Simulation summary

trigonal Te by PBE+D3(BJ) -> lowest optical phonon at the zone centre (negative if imaginary) 82.85 cm⁻¹
Sb2Ga2P3As [Pm] by MACE-MPA-0 (machine-learned potential) -> lowest optical phonon at the zone centre (negative if imaginary) 37.00 cm⁻¹
PbO, two-dimensional crystal by PBEsol -> lowest optical phonon at the zone centre (negative if imaginary) 53.07 cm⁻¹
WP [P-6m2], on the lattice of NbP by PET-OMat-S (machine-learned potential) -> lowest optical phonon at the zone centre (negative if imaginary) 252.5 cm⁻¹
PdF2 [P42/mnm], on the lattice of CoF2 by MACE-MPA-0 (machine-learned potential) -> lowest optical phonon at the zone centre (negative if imaginary) -116.6 cm⁻¹
α-TiNBr [Pmmn], uniaxial [001] strain of -3% by PBE+D3(BJ) -> lowest optical phonon at the zone centre (negative if imaginary) 75.73 cm⁻¹
MgLu2TiO6 [P4/mmm] by PBEsol -> lowest optical phonon at the zone centre (negative if imaginary) -182.7 cm⁻¹
AlNbO4 [P-4m2], under 5 GPa by PET-OMAD-S (machine-learned potential) -> lowest optical phonon at the zone centre (negative if imaginary) -98.03 cm⁻¹
chalcopyrite CuGaSe2, uniaxial [001] strain of -1% by PET-OMAD-S+D3(BJ) (machine-learned potential) -> lowest optical phonon at the zone centre (negative if imaginary) 54.52 cm⁻¹
In3I2Br [P-6m2] by PET-OMAD-S (machine-learned potential) -> lowest optical phonon at the zone centre (negative if imaginary) 31.63 cm⁻¹
Ba2ZrTiO6 [Amm2], +2% biaxial strain parallel to (100), zero out-of-plane strain by PBE -> lowest optical phonon at the zone centre (negative if imaginary) 69.67 cm⁻¹
MgHgS2 [R3m] by r2SCAN+rVV10 -> lowest optical phonon at the zone centre (negative if imaginary) -26.23 cm⁻¹